DFT-r2SCAN predicts that a (11-20)-oriented trigonal InAl3N2As2 surface in P3m1, #156 (3.6 Å film) has an ionization potential of 5.76 eV. DFT-PBEsol predicts that a (11-20)-oriented rhombohedral CaLaPTe surface in R3m, #160 (19.5 Å film) has an ionization potential of 3.90 eV. DFT-HSE06 predicts that a (11-20)-oriented trigonal CsScCdBr6 surface in P312, #149 (10.5 Å film) has an ionization potential of 7.62 eV. DFT-PBEsol gives a (1 0 1)-oriented tetragonal Tl2SeCl2Br4 surface in I4/m, #87 (5.8 Å film) an ionization potential of 6.64 eV.